First-principles data

P in place of one Ru atom in the top plane of the stepped Ru(10-15) surface was studied in rev-vdW-DF2 (remark: this method missed its lab check on pure metals), where its substitution energy (P taken from gaseous PH3 minus 3/2 H2, Ru returned to solid Ru) equals -2.70 eV and its segregation energy (from the like site 3.9 Å deep, negative if this site is favored) equals -2.90 eV.

Within HSE06 on r2SCAN geometries, an O atom (bonded to 1 In and 3 Ga; to 1 In and 2 Ga without the defect; 3.07 Å from the defect) at an O vacancy (charge +2; the missing O was bonded to 1 In and 2 Ga; nearest metals Ga at 1.8 Å, In at 2.3 Å, Ga at 2.7 Å, Ga at 2.8 Å and In at 3.2 Å) in amorphous In-Ga mixed oxide with a molar In-to-Ga ratio of 1:1 (remark: such values missed their lab check; a learned potential made the glass; includes a lasting rearrangement of the glass) is found to have a quadrupole coupling C_Q of ¹⁷O of -3.02 MHz.

Si-H scission by NH3 (aq., Si(SiH3)3-H cluster for Si) (3 additional explicit H₂O, etchant at 1 mol L⁻¹, alternative pathway (direct, no adduct) rather than the lowest found) was studied in ωB97M-V/C-PCM//B3LYP-D4 (remark: this method missed its lab check), where its Gibbs energy barrier at 25 °C (largest rise from the reactants or any minimum reached first) equals 177.9 kJ/mol.

An F atom (bonded to S; F-S 1.67 Å; one of 2 alike) of intact adsorbed SF4 on Ir(111) (clean surface) (adsorption density 0.98 nm⁻²) was studied in PBEsol ΔSCF on r2SCAN+rVV10 geometries (remark: not checked against measurements; at best metastable, as a reacted form is lower), where its core-level F 1s binding-energy shift (relative to F bonded to S in gaseous SF4, 1.66 Å from its heavy neighbour, after adding the adsorbate-free surface's work function) equals -2.48 eV.

The reaction GeH4(g) + Cl* → H* + GeH3Cl(g) (exchange with a surface group; the two bonds swap partners) at a surface Si atom on Cl-covered Si(001)-2×1, strained by +3.0% in its plane (2.51 nm² cell) was studied in r2SCAN+rVV10, where its H-Si distance at the transition state (a bond that the reaction forms) equals 1.58 Å, its Ge-Cl distance at the transition state (a bond that the reaction forms) equals 2.65 Å, its H-Ge distance at the transition state (a bond that the reaction breaks) equals 1.82 Å, its Si-Cl distance at the transition state (a bond that the reaction breaks) equals 2.63 Å and its lower bound on the transition state's imaginary frequency equals 244 cm-1.

Within r2SCAN+rVV10, Os on Rh(110) in pseudomorphic registry (θ = 1 ML) (remark: the slab's magnetism may be an artefact) is found to have a work function of 4.82 eV, a shortest distance from the first layer to substrate Rh of 2.55 Å, a Bader charge per atom of the first layer of 0.06 e, a magnitude of the top layer's Hirshfeld spin moment per atom of 0.40 μB and a top layer's d-band centre relative to the Fermi level of -1.74 eV.

Ga on Si's site next to interstitial H in α-quartz SiO2 in P3221 (net spin 1 μB at charge -1 and 0 μB at charge -2, in a metastable form at charge -1) was studied in DFT (r2SCAN) (remark: one charge is never the lowest (negative U); the pair isn't bound at some charges; this method missed its lab check), where its transition level above valence band (-1/-2) equals 4.84 eV and its transition level below conduction band (-1/-2) equals 1.76 eV.

Within r2SCAN-D4//ωB97X-D3(BJ), the gas-phase dissociative ionization e⁻ + Rh(hfac)(C2H4) → Rh(hfac) + C2H4⁺ + 2 e⁻ (hfac: hexafluoroacetylacetonato) (remark: not checked against measurements; a ground state's spin is unsure) is found to have a thermochemical threshold energy at 0 K of 12.27 eV.